Computed values

At the hybrid DFT (HSE06) level, S substituting for O ($\mathrm{S_{O}}$) in cubic diindium trioxide (charge +1, spin 1/2, about C1 symmetry, nucleus: In with 6 O at 2.16 to 2.23 Å, 3.5 Å from the atom with the most spin) (remark: this charge is never the stable one) shows a C$_Q$(¹¹⁵In) of 166 MHz, an EFG asymmetry parameter η of 0.24, a spin-up minus spin-down electron count in the atom's Voronoi cell of -0.004 electrons, a s contribution to the site's PAW-sphere spin magnetisation of -0.002 electrons and a PAW-sphere p spin population of the atom of -0.003 electrons.